Computed values

crystal  space group  system  theory  result
Mg5ZnO6  P2/m  -3.6% uniaxial strain along [001], other dimensions held  DFT-PBE  strain energy Es 13.71 meV atom⁻¹; uniaxial stress (+ tensile, − compressive) -12.41 GPa
CdMn2SiO5  P4/nmm, No. 129  -  PBE+U  mean atomic volume 12.5 Å³ per atom